r²SCAN predicts that a neutral vacancy on the silver sublattice in Mg<sub>2</sub>NiAg [Fm-3m, No. 225] (32 atoms per supercell) has a DOS near E<sub>F</sub> (about ±0.4 eV) of 0.413 states/eV per atom.
r²SCAN gives a neutral cobalt-on-iron antisite in Zr<sub>4</sub>FeCo [I422, No. 97] (24-atom simulation cell, with respect to the elemental phases) a formation enthalpy of -0.61 eV.
PBEsol gives a (110)-oriented Sc<sub>5</sub>AuAl<sub>4</sub> surface [P4/mmm, No. 123] (d<sub>slab</sub> = 7.1 Å) a surface energy σ of 1.46 J/m^2.
PBEsol predicts that a (001)-oriented AlP surface [P4<sub>2</sub>/mnm, No. 136] (d<sub>slab</sub> = 15.6 Å) has an E<sub>vac</sub> − E<sub>CBM</sub> of 3.89 eV.
HSE06 gives Sc<sub>2</sub>SiGeO<sub>7</sub> [Imma, No. 74] a strong-absorption onset (α = 10 μm⁻¹) of 6.380 eV, an optical reflectivity at a wavelength of 589 nm of 10.72 %, an optical constant n at 589 nm of 1.974, a 589 nm extinction coefficient of 0.000, an optical constant n at 193 nm of 2.605 and a 193 nm extinction coefficient of 0.164.
r²SCAN predicts that CuNb<sub>2</sub>Sb<sub>3</sub> [P-4m2, No. 115] has a DOS near E<sub>F</sub> (about ±0.4 eV) of 0.556 states/eV per atom.
PBEsol predicts that Li substituting for Pd in Rh7Pd [Fm-3m] (1 in 4) has an energy of substitution of -0.41 eV.
BEEF-vdW gives gold replacing nickel (site 4 of 4) in RhCoNi<sub>4</sub>Al<sub>6</sub> [Pmm2, No. 25] (on 1 of 8 sublattice sites) (remark: doubtful: it includes the strain energy of another functional's geometry) an energy of substitution of 1.25 eV.
WC gives a (311)-oriented L12 Ni<sub>3</sub>Ge surface (d<sub>slab</sub> = 5.3 Å) (remark: doubtful: it includes the strain energy of another functional's geometry) a surface energy σ of 2.61 J/m^2.
HSE06 predicts that chromium replacing copper (site 1 of 2) in Cu<sub>3</sub>Nb<sub>2</sub>O<sub>8</sub> [P-1, No. 2] (on 1 of 6 sublattice sites) (remark: not the ground state) has a calculated gap between the highest occupied and lowest unoccupied levels of 0.365 eV, a net μ<sub>spin</sub> per cell of 7 Bohr magnetons and a highest spin moment of any atom of 2.579 Bohr magnetons.
vdW-DF3-opt1 predicts that Sb<sub>2</sub>H<sub>8</sub>IBr [P4mm, No. 99] has a calculated electronic band gap of 2.80 eV.
HSE06 predicts that a neutral iridium-on-magnesium antisite (site 1 of 3) in CaMg<sub>4</sub>Ir [Pmma, No. 51] (24 atoms per supercell) has a DOS near E<sub>F</sub> (about ±0.4 eV) of 0.422 states/eV per atom.
r²SCAN predicts that nickel replacing cobalt (site 2 of 2) in MoCo<sub>6</sub>Al [P-6m2, No. 187] (on 1 of 18 sublattice sites) (remark: doubtful) has an energy of substitution of -0.39 eV.
HSE06 predicts that a neutral lead-on-selenium antisite (site 1 of 3) in Pb<sub>4</sub>Cd<sub>2</sub>Se<sub>5</sub>Te [P-3m1, No. 164] (36 atoms per supercell) has a calculated maximum gap around the Fermi energy of 0.218 eV, a calculated gap between the highest occupied and lowest unoccupied levels of 0.084 eV, a net μ<sub>spin</sub> per cell of 0.000 Bohr magnetons and a highest spin moment of any atom of 0.000 Bohr magnetons.
r²SCAN predicts that a neutral vacancy on the tin sublattice in Pd<sub>5</sub>Sn [R32, No. 155] (24 atoms per supercell) has a DOS near E<sub>F</sub> (about ±0.4 eV) of 1.072 states/eV per atom.
LDA predicts that Li<sub>2</sub>ReBr<sub>6</sub> [P-31m, No. 162] (remark: not the ground state) has a calculated electronic band gap of 0.39 eV.
r²SCAN predicts that a (110)-oriented cubic double perovskite Ba<sub>2</sub>HoTaO<sub>6</sub> surface (d<sub>slab</sub> = 5.9 Å) has a highest spin moment of any atom of 3.884 Bohr magnetons.
LDA gives a neutral Ir vacancy (next to 10 Ir and 2 Zn) in Ir7Zn [Fm-3m] (32-atom cell) a DOS near E<sub>F</sub> (about ±0.4 eV) of 0.853 states/eV per atom.
PBEsol predicts that tantalum replacing zirconium in ScZrP<sub>2</sub> [R-3m, No. 166] (on 1 of 7 sublattice sites) has a DOS near E<sub>F</sub> (about ±0.4 eV) of 0.371 states/eV per atom.
r²SCAN gives Mo substituting for Zr (site 1 of 2) in HfZr2TiN4 [P4mm] (1 in 8) an energy of substitution of 3.11 eV.
SOGGA predicts that tungsten replacing manganese in MnPdO<sub>4</sub> [P-1, No. 2] (on 1 of 6 sublattice sites) (remark: doubtful) has a net μ<sub>spin</sub> per cell of 2.968 Bohr magnetons.
OFR2 predicts that the neutral lanthanum self-interstitial in La<sub>2</sub>AgAl<sub>7</sub> [P-4m2, No. 115] (30-atom simulation cell, with respect to the elemental phases) (remark: doubtful: it includes the strain energy of another functional's geometry) has a formation enthalpy of 3.25 eV.
PBEsol gives antimony replacing selenium (3-fold site) in LaCuSe<sub>2</sub> [P2<sub>1</sub>/c, No. 14] (on 1 of 16 sublattice sites) an energy of substitution of 1.96 eV.
HSE06 predicts that La<sub>2</sub>AgAuSi<sub>2</sub> [C2/m, No. 12] has a DOS near E<sub>F</sub> (about ±0.4 eV) of 0.377 states/eV per atom.
PBEsol predicts that HfTi3P5 [Cm] has an average volume per atom of 16.8 Å3/atom.
rev-vdW-DF2 gives a (001)-oriented Mg<sub>3</sub>WO<sub>6</sub> surface [P2<sub>1</sub>/c, No. 14] (d<sub>slab</sub> = 11.3 Å) an E<sub>vac</sub> − E<sub>CBM</sub> of 2.94 eV.
OFR2 predicts that a neutral vacancy on the silver sublattice in YAgS<sub>2</sub> [Pnma, No. 62] (32-atom simulation cell, with respect to the elemental phases) (remark: doubtful: it includes the strain energy of another functional's geometry) has a formation enthalpy of 1.12 eV.
PBEsol predicts that a neutral Si vacancy (next to 4 C) in Si2C [I-4m2] (54-atom cell) has a DOS near E<sub>F</sub> (about ±0.4 eV) of 0.202 states/eV per atom.
r²SCAN predicts that CuAuO2 [P63/mmc] has a lattice constant a of 2.985 Å and a c-axis lattice parameter of 12.14 Å.
PBEsol predicts that a (100)-oriented LaVO<sub>4</sub> surface [P4/nbm, No. 125] (d<sub>slab</sub> = 11.5 Å) has a surface energy σ of 0.46 J/m^2.
r²SCAN gives RuRh2Pd [R-3m] an average volume per atom of 14.0 Å3/atom.
r²SCAN gives Sr5InAl8 [R-3m] a lattice constant a of 5.886 Å and a c-axis lattice parameter of 36.02 Å.